La6As3P2O in C2/m, No. 12; r²SCAN+rVV10; volume-normalized absorption cross section of a small nanosphere in water (400–700 nm) 11 μm²/μm³; volume-normalized absorption cross section of a small nanosphere in water (700–1350 nm) 3.5 μm²/μm³